Calculated properties

Task: estimate the r²SCAN result for Cu2CdSiS2Te2 [Fmm2].
Answer: lowest optical phonon at the zone centre (negative if imaginary) 44.76 cm⁻¹, mean lattice thermal conductivity at 300 K 2.532 W/(m K) and mean lattice thermal conductivity at 300 K with a single isotope of each element 2.558 W/(m K)

Q: What does GGA-PBEsol give for tetragonal RhGa2In [I-4m2]?
A: The lowest optical phonon at the zone centre (negative if imaginary) is 47.50 cm⁻¹.

Q: What does r²SCAN give for rhombohedral ordered Mg0.25Cd0.75Se0.25Te0.75 [R3m] ([11-20]–[0001] shear strain: +3.6%)?
A: The lowest optical phonon at the zone centre (negative if imaginary) is 23.72 cm⁻¹.

Task: estimate the GGA-PBEsol result for SrPbF6 [Fm-3m] (on the lattice of SrThF6).
Answer: lowest optical phonon at the zone centre (negative if imaginary) 73.60 cm⁻¹, mean electronic relative permittivity 1.962, long-wavelength refractive index (mean over directions) 1.401 and birefringence (extraordinary less ordinary index) 0.000

Task: estimate the r²SCAN result for A15 Cr3Pt.
Answer: lowest optical phonon at the zone centre (negative if imaginary) 81.58 cm⁻¹

Q: What does GGA-PBEsol give for rhombohedral NiCu [R-3m]?
A: The lowest optical phonon at the zone centre (negative if imaginary) is 95.83 cm⁻¹.

Task: estimate the GGA-PBEsol result for tetragonal Fe3CoMn2 [P4/mmm] (at 5 gigapascals) (remark: doubtful).
Answer: lowest optical phonon at the zone centre (negative if imaginary) 131.8 cm⁻¹

Q: What does MACE-MPA-0 (machine-learned potential) give for rhombohedral ScNbP2 [R-3m]?
A: The lowest optical phonon at the zone centre (negative if imaginary) is 123.2 cm⁻¹.

Task: estimate the r²SCAN result for orthorhombic ReRh2 [Cmcm] ((010) in-plane biaxial strain of +2%, no out-of-plane cell relaxation).
Answer: lowest optical phonon at the zone centre (negative if imaginary) 96.02 cm⁻¹

Q: What does GGA-PBEsol give for In3Ga2AlSb6 [Pmm2]?
A: The lowest optical phonon at the zone centre (negative if imaginary) is 31.60 cm⁻¹, the mean lattice thermal conductivity at 300 K is 8.884 W/(m K) and the mean lattice thermal conductivity at 300 K with a single isotope of each element is 8.943 W/(m K).

Task: estimate the GGA-PBEsol result for orthorhombic SrNaN [Cmcm].
Answer: lowest optical phonon at the zone centre (negative if imaginary) -109.0 cm⁻¹

Task: estimate the HSE result for CaScCu2Al2 [P-3m1].
Answer: lowest optical phonon at the zone centre (negative if imaginary) 102.4 cm⁻¹

Task: estimate the PET-OMat-S (machine-learned potential) result for rhombohedral LaInSe2 [R-3m].
Answer: lowest optical phonon at the zone centre (negative if imaginary) 42.44 cm⁻¹

Task: estimate the GGA-PBEsol result for trigonal Sr2CN2F2 [P-3m1] (+1% axial strain along [1-100] at fixed cross-section).
Answer: lowest optical phonon at the zone centre (negative if imaginary) 70.54 cm⁻¹

Q: What does LDA give for BaO4 [P2/m]?
A: The lowest optical phonon at the zone centre (negative if imaginary) is -48.02 cm⁻¹.

Task: estimate the GGA-PBEsol result for tetragonal WCuAl4 [I4/mmm].
Answer: lowest optical phonon at the zone centre (negative if imaginary) 49.55 cm⁻¹, resistivity from phonons at 300 K (in the basal plane) 10.23 μΩ cm, resistivity from phonons at 300 K (along c) 9.713 μΩ cm, electron-phonon coupling constant λ 0.165 and electrons' mean free path at 300 K 25.54 nm